First-principles data

r2SCAN+rVV10 run on (0 1 0) Sc5SiTe5 surface (#12) finished: work function = 4.1 eV
r²SCAN run on Mo6Fe7 (R-3m), (10-14) surface finished: work function = 4.2 eV